DFT results

According to r2SCAN+SOC, TiZn3 (P4/mmm) has a DOS within ~0.2 eV of EF of 0.512 states/eV per atom.
At the LDA+SOC level, AlRh2Si (P4/mmm) shows a DOS within ~0.2 eV of EF of 0.336 states/eV per atom and a mean Fermi speed of 5.660 10⁵ m/s.
At the vdW-DF2 level, InAl₃N₂As₂ (P3m1, #156) (under biaxial strain of +1% in the (11-20) plane, other dimensions fixed) shows a DOS within ~0.2 eV of EF of 0.092 states/eV per atom, a strain energy per atom of 1.956 meV per atom and a mean in-plane stress σ∥ (positive = tensile) of 1.682 GPa.
According to WC, Ta2MoN3 (R32) (-1% uniaxial strain along [0001]) has a DOS within ~0.2 eV of EF of 0.386 states/eV per atom.
At the HSE03 level, ZrNb₃C₃ (R3m, #160) (under 1.5 GPa) (remark: doubtful: the average over energy may be far from the value at the Fermi level itself, and can even change the other way) shows a DOS within ~0.2 eV of EF of 0.599 states/eV per atom.
At the WC level, half-Heusler ScPtSn shows a DOS within ~0.2 eV of EF of 0.902 states/eV per atom and a mean Fermi speed of 3.506 10⁵ m/s.
At the DFT-HSE06 level, In₂Al₂N₃As (Pmm2, #25) shows a DOS within ~0.2 eV of EF of 0.087 states/eV per atom.
At the DFT-PBEsol level, SrCaPt₃Zn (R3m, #160) (+1.5% [1-100] uniaxial strain, lateral dimensions fixed) shows a DOS within ~0.2 eV of EF of 0.291 states/eV per atom, a strain energy per atom of 2.720 meV per atom and a stress along the uniaxial loading direction (positive for tension) of 3.004 GPa.